First-principles data

r²SCAN gives W substituting for Al at the (211) twin boundary in θ-CuAl2 (most stable site, one solute atom per 0.74 nm²) a shortest W-Al distance from the solute of 2.60 Å, a shortest W-Cu distance from the solute of 2.71 Å, a net atomic charge of the W solute (Bader) of -1.52 e and an atomic volume of the W solute (Voronoi) of 15.3 Å^3.